r2SCAN+rVV10 gives amorphous Sb32S68 (remark: a learned potential made the glass) a harmonic phonon specific heat at 500 K of 0.397 J/g·K and a harmonic phonon specific heat at 600 K of 0.401 J/g·K.

r2SCAN+rVV10 predicts that SnHfOx glass (Sn:Hf = 74:26) (remark: a learned potential made the glass) has a harmonic phonon specific heat at 100 K of 0.140 J/g·K, a harmonic phonon specific heat at 150 K of 0.210 J/g·K, a harmonic phonon specific heat at 200 K of 0.266 J/g·K, a harmonic phonon specific heat at 250 K of 0.308 J/g·K, a harmonic phonon specific heat at 300 K of 0.338 J/g·K and a harmonic phonon specific heat at 400 K of 0.378 J/g·K.

r2SCAN+rVV10 predicts that Se0.56Ge0.27Te0.17 glass (remark: a learned potential made the glass) has a harmonic phonon specific heat at 100 K of 0.203 J/g·K, a harmonic phonon specific heat at 150 K of 0.241 J/g·K, a harmonic phonon specific heat at 200 K of 0.260 J/g·K, a harmonic phonon specific heat at 250 K of 0.270 J/g·K, a harmonic phonon specific heat at 300 K of 0.276 J/g·K and a harmonic phonon specific heat at 400 K of 0.283 J/g·K.

r2SCAN+rVV10 gives Sn0.46Ga0.35Zn0.19Ox glass (remark: a learned potential made the glass) a harmonic phonon specific heat at 500 K of 0.499 J/g·K and a harmonic phonon specific heat at 600 K of 0.515 J/g·K.

r2SCAN+rVV10 predicts that Ta0.52Si0.33Nb0.15Ox glass (remark: a learned potential made the glass) has a harmonic phonon specific heat at 100 K of 0.154 J/g·K, a harmonic phonon specific heat at 150 K of 0.229 J/g·K, a harmonic phonon specific heat at 200 K of 0.288 J/g·K, a harmonic phonon specific heat at 250 K of 0.335 J/g·K, a harmonic phonon specific heat at 300 K of 0.372 J/g·K and a harmonic phonon specific heat at 400 K of 0.424 J/g·K.

r2SCAN meta-GGA gives glassy Fe0.69Ni0.17P0.14 (remark: a learned potential made the glass; some cells are partly ordered) a harmonic phonon specific heat at 100 K of 0.249 J/g·K, a harmonic phonon specific heat at 150 K of 0.339 J/g·K, a harmonic phonon specific heat at 200 K of 0.387 J/g·K, a harmonic phonon specific heat at 250 K of 0.414 J/g·K, a harmonic phonon specific heat at 300 K of 0.430 J/g·K and a harmonic phonon specific heat at 400 K of 0.447 J/g·K.

r2SCAN+rVV10 predicts that Zn0.44Si0.3W0.2In0.06Ox glass (remark: a learned potential made the glass) has a harmonic phonon specific heat at 100 K of 0.202 J/g·K, a harmonic phonon specific heat at 150 K of 0.288 J/g·K, a harmonic phonon specific heat at 200 K of 0.354 J/g·K, a harmonic phonon specific heat at 250 K of 0.405 J/g·K, a harmonic phonon specific heat at 300 K of 0.445 J/g·K and a harmonic phonon specific heat at 400 K of 0.502 J/g·K.

r2SCAN+rVV10 gives amorphous Si73Ca27 oxide (remark: a learned potential made the glass) a harmonic phonon specific heat at 500 K of 0.934 J/g·K and a harmonic phonon specific heat at 600 K of 0.988 J/g·K.

r2SCAN+rVV10 gives amorphous Si39Sb19Se31Te11 (remark: a learned potential made the glass) a harmonic phonon specific heat at 100 K of 0.201 J/g·K, a harmonic phonon specific heat at 150 K of 0.248 J/g·K, a harmonic phonon specific heat at 200 K of 0.278 J/g·K, a harmonic phonon specific heat at 250 K of 0.297 J/g·K, a harmonic phonon specific heat at 300 K of 0.309 J/g·K and a harmonic phonon specific heat at 400 K of 0.323 J/g·K.

r2SCAN+rVV10 gives hafnium lutetium aluminum oxynitride glass (Hf0.83Lu0.12Al0.05O0.766N0.766) (remark: a learned potential made the glass) a harmonic phonon specific heat at 100 K of 0.111 J/g·K, a harmonic phonon specific heat at 150 K of 0.158 J/g·K, a harmonic phonon specific heat at 200 K of 0.196 J/g·K, a harmonic phonon specific heat at 250 K of 0.225 J/g·K, a harmonic phonon specific heat at 300 K of 0.247 J/g·K and a harmonic phonon specific heat at 400 K of 0.275 J/g·K.

r2SCAN meta-GGA predicts that glassy hafnium-iron (80 at.% Hf and 20 at.% Fe) (remark: a learned potential made the glass) has a harmonic phonon specific heat at 500 K of 0.160 J/g·K and a harmonic phonon specific heat at 600 K of 0.161 J/g·K.

r2SCAN+rVV10 predicts that Se0.55Ge0.32As0.13 glass (remark: a learned potential made the glass) has a harmonic phonon specific heat at 500 K of 0.320 J/g·K and a harmonic phonon specific heat at 600 K of 0.322 J/g·K.

r2SCAN+rVV10 predicts that aluminum oxynitride glass (AlO0.766N0.49) (remark: a learned potential made the glass) has a harmonic phonon specific heat at 500 K of 1.01 J/g·K and a harmonic phonon specific heat at 600 K of 1.06 J/g·K.

r2SCAN+rVV10 predicts that Se0.44Sb0.27As0.17Ge0.12 glass (remark: a learned potential made the glass) has a harmonic phonon specific heat at 100 K of 0.203 J/g·K, a harmonic phonon specific heat at 150 K of 0.238 J/g·K, a harmonic phonon specific heat at 200 K of 0.255 J/g·K, a harmonic phonon specific heat at 250 K of 0.263 J/g·K, a harmonic phonon specific heat at 300 K of 0.268 J/g·K and a harmonic phonon specific heat at 400 K of 0.273 J/g·K.

r2SCAN+rVV10 predicts that Ti0.6Ta0.4Ox glass (remark: a learned potential made the glass) has a harmonic phonon specific heat at 500 K of 0.514 J/g·K and a harmonic phonon specific heat at 600 K of 0.534 J/g·K.

r2SCAN+rVV10 predicts that Al0.77La0.18Si0.05Ox glass (remark: a learned potential made the glass) has a harmonic phonon specific heat at 500 K of 0.744 J/g·K and a harmonic phonon specific heat at 600 K of 0.781 J/g·K.

r2SCAN+rVV10 gives Te0.63Sb0.19Ge0.18 glass (remark: a learned potential made the glass) a harmonic phonon specific heat at 500 K of 0.212 J/g·K and a harmonic phonon specific heat at 600 K of 0.212 J/g·K.

r2SCAN+rVV10 predicts that indium gallium oxide glass (In0.55Ga0.45O1.5) (remark: a learned potential made the glass) has a harmonic phonon specific heat at 500 K of 0.474 J/g·K and a harmonic phonon specific heat at 600 K of 0.488 J/g·K.

r2SCAN+rVV10 gives silicon aluminum oxynitride glass (Si0.59Al0.41O0.568N0.818) (remark: a learned potential made the glass) a harmonic phonon specific heat at 500 K of 0.979 J/g·K and a harmonic phonon specific heat at 600 K of 1.04 J/g·K.

r2SCAN meta-GGA predicts that tantalum-silicon glass (60 at.% Ta and 40 at.% Si) (remark: a learned potential made the glass) has a harmonic phonon specific heat at 500 K of 0.200 J/g·K and a harmonic phonon specific heat at 600 K of 0.203 J/g·K.

r2SCAN+rVV10 gives Hf0.36Al0.33Si0.31Ox glass (remark: a learned potential made the glass) a harmonic phonon specific heat at 500 K of 0.532 J/g·K and a harmonic phonon specific heat at 600 K of 0.558 J/g·K.

r2SCAN+rVV10 predicts that Si0.9B0.1Ox glass (remark: a learned potential made the glass) has a harmonic phonon specific heat at 500 K of 0.985 J/g·K and a harmonic phonon specific heat at 600 K of 1.05 J/g·K.

r2SCAN meta-GGA predicts that glassy Ni0.5B0.35Ta0.15 (remark: a learned potential made the glass) has a harmonic phonon specific heat at 100 K of 0.167 J/g·K, a harmonic phonon specific heat at 150 K of 0.235 J/g·K, a harmonic phonon specific heat at 200 K of 0.282 J/g·K, a harmonic phonon specific heat at 250 K of 0.314 J/g·K, a harmonic phonon specific heat at 300 K of 0.337 J/g·K and a harmonic phonon specific heat at 400 K of 0.365 J/g·K.

r2SCAN+rVV10 gives Al0.86Hf0.14Ox glass (remark: a learned potential made the glass) a harmonic phonon specific heat at 500 K of 0.736 J/g·K and a harmonic phonon specific heat at 600 K of 0.774 J/g·K.